Q: What does DFT-PBEsol give for the (001) surface plane of SrMgSn intermetallic (Pnma, orthorhombic) (13.1 Å thin film) (remark: doubtful: the gap is so narrow that the bands may be crossed or inverted)?
A: The theoretical smallest direct gap is 0.106 eV.

Task: estimate the DFT-r2SCAN result for Ba2Ag3In6 (P-62m).
Answer: V/N 27.8 Å³ per atom

Task: estimate the PET-OMat-S (machine-learned potential) result for a neutral scandium-on-indium antisite (site 3 of 3) in Sc3In5 intermetallic (Cmmm, orthorhombic) (Sc-rich environment, 32 atoms per supercell).
Answer: defect formation enthalpy ΔHf -0.34 eV

Q: What does DFT-HSE06 give for ordered CoGa0.8Al0.2 (P4/mmm, tetragonal)?
A: The theoretical band-gap energy is 0.00 eV.

Q: What does HISS give for ZrTa3W8 (P3m1)?
A: The theoretical band-gap energy is 0.00 eV.

Task: estimate the v2-sregTM result for Sc substituting for Y (17-fold site) in YSi3 (I4/mmm) (1 in 8).
Answer: density of states N(E) averaged over approximately EF ± 0.4 eV 0.368 states/eV per atom

Q: What does DFT-r2SCAN give for a neutral tin-on-gold antisite (9-fold site) in BaAu2AlSn intermetallic (P4/nmm, tetragonal) (supercell size: 30 atoms)?
A: The greatest distance moved by any host atom is 0.245 Å.

Task: estimate the DFT-PBEsol result for MnCoGe (Pnma).
Answer: V/N 12.3 Å³ per atom